DFT results

Crystal  Space group  Case  Functional  Remark  E_form [eV/atom]
rhombohedral Ga₂Se₂Te  R3̄m, No. 166  -  SevenNet-0 (machine-learned potential)  doubtful: it includes the strain energy of another functional's geometry  -0.36
Zr3MoN4  Cmmm  -  PBEsol  -  -1.54
trigonal HfZrTiN₃ (hafnium zirconium titanium nitride)  P3m1, No. 156  -  r2SCAN  -  -1.96
RuNbN2  I41/amd  -  LDA  doubtful: it includes the strain energy of another functional's geometry  -0.51
tetragonal Ba-Pb compound Ba₃Pb₂  P4₃2₁2, No. 96  -  LDA  -  -0.66
Lu2YSc3O9  P3m1  -  r2SCAN  -  -3.78
trigonal Ti₂NbN₃ (titanium niobium nitride)  P3̄m1, No. 164  -  PBE  -  -1.47
monoclinic CaHoV₂O₆ (calcium holmium vanadium oxide)  Pc, No. 7  -  PBE+U  -  -3.13
trigonal ordered CdS₀.₅Se₀.₅  P3m1, No. 156  -  PBEsol  -  -0.58
hexagonal TaWS₂Se₂  P6̄m2, No. 187  -  r2SCAN  doubtful: it includes the strain energy of another functional's geometry  -0.86
delafossite CuAlO₂  R3̄m, No. 166  -  revTPSS  doubtful: it includes the strain energy of another functional's geometry  -2.06
orthorhombic KCdMnF₆ (potassium cadmium manganese fluoride)  Imma, No. 74  -  PBE+U  -  -2.78
stannite-type Cu₂MnSnS₄  -  -  PBE  -  -0.41
TlGaS2  P-6m2  -  r2SCAN+D3(BJ)  -  -0.49
Hg4SSe2Te  P3m1  -  PBEsol  -  -0.16
rhombohedral Li-Ag-In-Pb compound Li₄AgInPb₂  R3̄m, No. 166  -  PET-OMat-S (machine-learned potential)  -  -0.27
TaPt2S4Se2  P-3m1  -  PBE+D3(BJ)  -  -0.61
C15 TaV₂  Fd3̄m, No. 227  -  PBE  -  -0.11
orthorhombic Nd₃Mn₃Sb₄ (neodymium manganese antimonide)  Fdd2, No. 43  -  PBE  -  -0.44
tetragonal Sr₂NbSnO₆ (strontium niobium tin oxide)  P4/mmm, No. 123  -  PBEsol  -  -2.61
tetragonal ordered In₀.₂₅Ga₀.₂₅Al₀.₅Sb  P4̄m2, No. 115  -  PET-MAD-S 1.6 (machine-learned potential)  -  -0.24
tetragonal LaTiO₂Se  P4/mmm, No. 123  -  SevenNet-0 (machine-learned potential)  -  -2.36
rhombohedral Sc₄C₃ (scandium carbide)  R3̄m, No. 166  -  PET-OMat-S (machine-learned potential)  -  -0.38
monoclinic CaCH₂O₃Cl  C2/m, No. 12  -  SevenNet-0 (machine-learned potential)  -  -1.74
CaIn2Se4  I-4  -  PET-MAD-S 1.6+D3(BJ) (machine-learned potential)  -  -1.09
tetragonal RuCoNiSi₆ (ruthenium cobalt nickel silicide)  I4mm, No. 107  -  SevenNet-0 (machine-learned potential)  -  -0.43
orthorhombic AgInSnO₄ (silver indium tin oxide)  Pmc2₁, No. 26  -  PBEsol  -  -1.22
rhombohedral InB₄N₄P  R3m, No. 160  -  LDA  -  -0.67
Ga2PbGeI2  -  sheet  PBE  -  -0.15
orthorhombic Fe-Co-Ni compound Fe₁₄CoNi  Cmmm, No. 65  -  PBEsol  -  0.01
trigonal LiCu₂H₆ (lithium copper hydride)  P321, No. 150  -  PBEsol  -  0.13
scheelite-type YVO₄  -  -  PW91  -  -3.12